Simulation summary

r²SCAN+rVV10 predicts that a surface Ta atom (bonded to 10 Ta, and to O of the adsorbate; level with the adsorbate-free surface's top heavy atom; one of 2 alike) beside reacted iPrOH (split into C3H7O (on Ta) and H (on Ta)) on clean Ta(110) (adsorbed at a surface density of 0.81 × 10¹⁴ per cm²) (remark: other products may be lower) has a shortest bond length Ta-Ta of 2.80 Å, a longest bond length Ta-Ta of 3.30 Å and a bond length Ta-O (to the adsorbate) of 2.23 Å.